Simulation summary

According to HSE, the (010) surface of PbAl2O4 (space group Ama2) (ending in Pb over 2 O, from the bulk band edges) has an EA of 1.39 eV.

At the HSE level, the (110) surface of Cu2InO4 (space group I41/a) (ending in O over 2 Cu, from the bulk band edges) shows an EA of 5.77 eV.

At the r²SCAN level, RbC₂N₇O₆(001) surface (space group No. 2) (terminated by O over N, from the bulk band edges) shows an EA of 5.02 eV.

According to r2SCAN+rVV10, BeCd₄Te₅(132) surface (space group No. 82) (terminated by Te over Cd₄BeTe₃, from the bulk band edges) has an EA of 3.93 eV.

According to HSE, the (001) surface of LuWO4 (space group P2/c) (ending in half a plane of O over half a plane of O and O, from the bulk band edges) has an EA of 3.59 eV.

According to HSE, ordered Sr₀.₅Ca₀.₅Se₀.₅S₀.₅(101̄7) surface (space group No. 160) (terminated by half a plane of Se over Sr, from the bulk band edges) has an EA of 2.55 eV.

At the r²SCAN level, Hf₂Ag₃F₁₄(110) surface (space group No. 2) (terminated by F over Ag, from the bulk band edges) shows an EA of 7.32 eV.

At the HSE level, Ag₂VO₆P(100) surface (space group No. 12) (terminated by O over O, from the bulk band edges) shows an EA of 4.92 eV.

At the HSE level, CrNaCs₂F₆(0001) surface (space group No. 166) (terminated by half a plane of Na over CsF₃, from the bulk band edges) shows an EA of -0.92 eV.

At the r²SCAN level, the (103) surface of BaCu2S2 (space group I4/mmm) (ending in Cu over S, from the bulk band edges) shows an EA of 3.15 eV.

At the r²SCAN level, the (0001) surface of Mg2SiO4 (space group P-3m1) (ending in half a plane of Mg over O, from the bulk band edges) shows an EA of -1.13 eV.

According to HSE, SnSrSiS₄(011) surface (space group No. 11) (terminated by SnS₂ over SrS, from the bulk band edges) has an EA of 3.29 eV.